DFT results

Formula; Symmetry; System; Theory; Remark; Result
reaction CO* → C* + O* on Al/Co-terminated CoAl(110) precovered with 6.6 AlCl per nm²; -; A = 0.91 nm²; RPBE//rev-vdW-DF2; -; "activation barrier relative to the adsorbed reactant 2.54 eV; E_a of the reverse step, with the products adsorbed apart as the reference 1.52 eV; change in transition-state energy from the clean surface, with both energies relative to the gas 0.47 eV"
gold (Au); Fm-3m, no. 225; Au-site La at the (111) ISF; RPBE on rescaled r2SCAN geometries (VASP); not checked against measurements; E_seg at the site nearest the fault plane, negative for binding -0.105 eV
In-Ga-O in the amorphous phase (In:Ga at. ratio 2:1); -; O atom (neighbours In at 2.06 Å (which has 6 O), In at 2.11 Å (5 O), In at 2.13 Å (7 O)), quenched, defect-free, sample ID 3; LAK ΔSCF on r2SCAN geometries; "not checked against measurements; a learned potential made the glass"; ΔBE(O 1s) relative to the O mean in the defect-free film -0.70 eV
Ga-Zn-O in the amorphous phase (Ga:Zn at. ratio 1:1); -; "O atom (bonded to 1 Ga and 2 Zn; 2.98 Å from the defect) at interstitial H (charge -1; as H on metal; nearest metals Zn at 1.7 Å, Zn at 1.7 Å, Zn at 2.8 Å, Zn at 3.1 Å and Ga at 3.2 Å)"; LAK on r2SCAN geometries; "such values missed their lab check; a learned potential made the glass; usually not the lowest form at this charge; the sign means little, as η is near 1"; C_Q(¹⁷O) 4.10 MHz
amorphous In-Ga-Zn oxide (In:Ga:Zn = 3:2:1); -; "Ga atom (bonded to 4 O; 3.01 Å from the defect) at an O vacancy with one H 2.4 Å away (charge -1; as H on metal; the missing O was bonded to 1 In, 1 Ga and 2 Zn; the metals nearest to the vacant site are In at 1.7 Å, In at 1.9 Å, Ga at 2.5 Å, In at 2.5 Å and In at 3.4 Å)"; DFT (r2SCAN); "such values missed their lab check; a learned potential made the glass; it may ionize in a larger cell; metals trap two of the electrons, and in HSE06 such forms are almost never as stable as charge +1"; "⁷¹Ga C_Q 14.9 MHz; η (EFG) 0.30"
wurtzite GaN; P63mc; B on Ga's site next to Cd on Ga's site, charge 0, spin 1/2, about C1 symmetry, nucleus: Ga with 4 N at 1.91 to 2.04 Å, 2.04 Å from the atom with the most spin; hybrid DFT (HSE06); the isotropic part lacks core polarization; "⁶⁹Ga isotropic hyperfine coupling -78.5 MHz; dipolar hyperfine coupling T(⁶⁹Ga) (A∥ = A_iso + 2T) -1.73 MHz"
chd adsorbed on Mo(110) precovered with 1.1 PhMe per nm²; -; 1.75 nm² cell, chd: 1,3-cyclohexadiene; rev-vdW-DF2; "this method missed its lab check on clean surfaces; the clean surface's cell may differ in width"; ΔΔE_ads vs. clean surface (positive = weaker binding) 0.13 eV
A-type lanthanum oxide; -; Cr_{La}, N↑ − N↓ equivalent to 3 μB at q = 0 and 4 μB at q = -1; HISS; such values missed their lab check; "vertical optical emission energy, conduction band to defect, charge 0 before capture 0.50 eV; vertical photoionization energy for electron emission from charge state -1 4.40 eV"
Cl transfer from adsorbed SiCl₂I to the Mo/Si-terminated tetragonal MoSi₂(110) surface to give SiClI* and Cl*; -; -; harmonic transition-state theory on optB88-vdW//rev-vdW-DF2; the same calculation in rev-vdW-DF2 missed its lab check on barriers; log10 of the reverse rate coefficient in s⁻¹ per surface site at 300 °C, for unit coverages of the reacting species 9.6
β-Si₃N₄(0001) terminated with 6.0 NH₂ and 6.0 NH groups per nm²; -; "reaction N-SiMe(NMe2)2* + NH3 → N-SiMe(NH2)(NMe2)* + HNMe2 (co-reactant's ligand exchange; following N-H* + SiMe(NMe2)3 → N-SiMe(NMe2)2* + HNMe2; the grafted Si is bonded to one NH of the surface), simulation cell of area 1.50 nm²"; transition-state theory on rev-vdW-DF2//r2SCAN+rVV10; r2SCAN+rVV10 missed its lab check on barriers; "common logarithm of the rate coefficient in s⁻¹ for reaction from the adsorbed state at T = 300 °C -2.4; common logarithm of the rate coefficient in s⁻¹ for reaction from the adsorbed state at T = 400 °C -0.5"
hydroxylated α-Al₂O₃(0001) termination with 15.3 μ-OH/nm²; -; "C atom (in a molecule with no bond to the surface; bonded to O and Co; one of 2 alike) of intact adsorbed CoCp(CO)2, surface coverage 0.73 nm⁻²"; PBEsol ΔSCF on r2SCAN+rVV10 geometries; "not checked against measurements; less sure, as electrons probably drifted into a level that the hole pulls down"; core-level C 1s binding-energy shift (relative to C bonded to O and Co in gaseous CoCp(CO)2) -0.73 eV
InAl₃As₄; P-43m, no. 215; Ir_{In}, ordered phase of the alloy; DD-RSH-CAM; -; "nearest-neighbour Ir–As distance, charge state +2 2.37 Å; Δr(Ir) from the lattice site, q = +2 0.02 Å; nearest-neighbour Ir–As distance, charge state +1 2.38 Å; Δr(Ir) from the lattice site, q = +1 0.07 Å; nearest-neighbour Ir–As distance, charge state 0 2.41 Å; Δr(Ir) from the lattice site, q = 0 0.01 Å"
3C-SiC; F-43m; Zn on Si's site, net spin 1 μB at charge -1 and 0 μB at charge -2; DD-r2SCAN + one-dimensional multiphonon theory with HSE06 coupling; such values missed their lab check badly, and real capture can be far faster; electron trapping cross-section at 300 K, direct multiphonon mechanism, trap charge -1 before capture 8.2e-20 cm²
the gas-phase ligand exchange SiHCl(CH3)2 + BH3 → SiH2ClCH3 + BH2CH3; -; -; ωB97M-V//ωB97X-D3(BJ); not checked against measurements; activation enthalpy at 298 K relative to the separated reactants on the singlet surface 51.2 kJ/mol
CuAl2; I4/mcm; randomly placed Zr atoms on Al sites, 6.2 per 100 lattice sites, or 9% of the Al sites; r2SCAN on PBEsol geometries; "many defects may have changed form on relaxing; not fully relaxed"; density of states at the Fermi level 0.32 states/(eV atom)
bare Ru(0001) surface; -; band of the antisymmetric Mo-Cl stretch of Cl bonded to Mo and Ru (one mode per cell) at the reacting site after the step MoCl3* → MoCl2* + Cl* (earlier: MoCl5 dissociates at its bond to Cl, then the fragment gives Cl to the face), simulation cell of 1.0 nm²; rev-vdW-DF2; "not checked against measurements; other bonds also changed, which the equation doesn't show; the product may have lower forms"; absolute IR intensity A per cell (E-field perpendicular to the surface) 0.1 km/mol
gaseous W(CO)4(py); -; name: tetracarbonyl(pyridine)tungsten; ωB97M-V//ωB97X-D3(BJ); "not checked against measurements; far from the other functionals"; IP_ad 6.74 eV
a single Ta adatom at a close-packed step of Nb(110); -; -; transition-state theory on RPBE with PBEsol's prefactor; "the same calculation in r2SCAN+rVV10 missed its lab check on barriers; the slab's magnetism may be an artefact"; "per-path rate constant for hopping along the foot of the step at 25 °C 46000 s⁻¹; per-path rate constant for hopping along the foot of the step at 100 °C 1.5e+06 s⁻¹; per-path rate constant for hopping along the foot of the step at 250 °C 8.3e+07 s⁻¹; per-path rate constant for hopping along the foot of the step at 400 °C 7.6e+08 s⁻¹"
amorphous In-Ga oxide (In:Ga = 1:2); -; "O atom (bonded to 3 Ga; 3.79 Å from the defect) at interstitial H (charge -1; as H on metal; nearest metals Ga at 1.8 Å, In at 2.0 Å, In at 2.1 Å, Ga at 3.0 Å and Ga at 3.6 Å)"; DFT (r2SCAN); "such values missed their lab check; a learned potential made the glass; usually not the lowest form at this charge"; "C_Q(¹⁷O) 4.82 MHz; η (EFG) 0.61"
W substituting for Ni at the Σ3 (112)[1-10] symmetric tilt grain boundary in CsCl-type NiAl; -; one solute atom per 0.80 nm²; DFT (PBEsol); not checked against measurements; minimum segregation energy over all sites, relative to a substitutional site in bulk NiAl (negative if bound) -0.47 eV
amorphous InGaZnO_x (In/Ga/Zn molar ratio 1/3/2); -; "Zn atom (with a share of the trapped electrons; neighbours O at 1.96, 2.02 and 2.10 Å; nearest metal Zn at 2.48 Å; 1.66 Å from the defect) at an O vacancy with one H 2.6 Å away (charge -1; as H on metal; the missing O was bonded to 1 Ga and 3 Zn; the metals nearest to the vacant site are Ga at 1.5 Å, Zn at 1.7 Å, Zn at 1.8 Å, Zn at 3.0 Å and Ga at 3.3 Å)"; LAK ΔSCF on r2SCAN geometries; "not checked against measurements; a learned potential made the glass; metals trap two of the electrons, and in HSE06 such forms are almost never as stable as charge +1; without the cell's charged background, about 0.2 eV higher per unit of positive charge"; ΔBE(Zn 2p) relative to the Zn mean in the defect-free film -0.02 eV
tantalum (Ta); Im-3m, no. 229; Co_{Ta}–v_{Ta} center, most stable configuration on the diffusion path; DFT (r2SCAN); the same calculation in PBEsol missed its lab check; "P_min, lowest principal value of the elastic dipole tensor P_ij (P > 0 for expansion) -19.8 eV; second-largest principal component of the elastic dipole tensor (positive if the defect expands the lattice) -19.7 eV; elastic dipole tensor, max. principal value (> 0 for expansion) -19.7 eV"
SiGe (F-43m) with O on 3.12% of the Ge sites (7.3×10²⁰ cm⁻³); -; ordered alloy, periodic array of neutral dopants, at the undoped r2SCAN lattice, site symmetry mm2, no spin-orbit coupling; DFT (r2SCAN); not checked against measurements; "E_c(L) − E_CBM in the undoped host 0.421 eV; change in L-valley energy upon doping, measured from the conduction band edge 0.085 eV"
Al₃Ni; Pnma, no. 62; Cᵢ–v_{Al} center, Al vacancy at Wyckoff 4c; DFT (r2SCAN); not checked against measurements; "defect formation energy relative to the lowest-energy C site at the Al-rich limit where a native defect becomes spontaneous 1.66 eV; defect formation energy relative to the lowest-energy C site at the Ni-rich limit where a native defect becomes spontaneous 0.50 eV; formation energy relative to the most stable C site, at the midpoint of the chemical potential range 0.83 eV"